- cubic MgScRhPt in No. 216: DFT-r2SCAN formation energy per atom -1.0 eV atom⁻¹
- Cs2ThI6 in P-3m1: OFR2 (remark: doubtful: it includes the strain energy of another functional's geometry) formation energy per atom -1.7 eV atom⁻¹
- trigonal Sc2C in No. 164: SevenNet-l3i5 (machine-learned potential) formation energy per atom -0.5 eV atom⁻¹
- monoclinic Pd12SnBiAs2 in No. 10: BLYP (remark: doubtful: it includes the strain energy of another functional's geometry) formation energy per atom -0.1 eV atom⁻¹
- Ta2VSi2 in P4/mbm: DFT-r2SCAN formation energy per atom -0.6 eV atom⁻¹
- rhombohedral Mg2ZrTiO6 in No. 146: RPA@r2SCAN formation energy per atom -3.3 eV atom⁻¹
- hexagonal La2Cu6P3 in No. 189: DFT (LDA) (remark: doubtful: it includes the strain energy of another functional's geometry) formation energy per atom -0.6 eV atom⁻¹
- hexagonal CuAuO2 in No. 194: r2SCAN+D4 (remark: doubtful: it includes the strain energy of another functional's geometry) formation energy per atom -0.5 eV atom⁻¹
- rhombohedral AgCu8 in No. 148: SOGGA (remark: doubtful: it includes the strain energy of another functional's geometry) formation energy per atom 0.0 eV atom⁻¹
- Pd3CuIn2 in P4/mmm: rev-vdW-DF2 (remark: doubtful: it includes the strain energy of another functional's geometry) formation energy per atom -0.4 eV atom⁻¹
- hexagonal Y3Cu2In3 in No. 189: DFT-r2SCAN formation energy per atom -0.5 eV atom⁻¹
- orthorhombic ordered PbTe0.5Se0.5 in No. 47: DFT-PBEsol formation energy per atom -0.4 eV atom⁻¹
- trigonal SrMgAu2Ge2 in No. 164: DFT (LDA) formation energy per atom -0.6 eV atom⁻¹
- In8Sn in I4/mmm: DFT-PBEsol formation energy per atom 0.0 eV atom⁻¹
- monoclinic ScAlO3 in No. 11: DFT-r2SCAN formation energy per atom -3.6 eV atom⁻¹
- cubic Y3Al in No. 221: SCAN+rVV10 (remark: doubtful: it includes the strain energy of another functional's geometry) formation energy per atom -0.2 eV atom⁻¹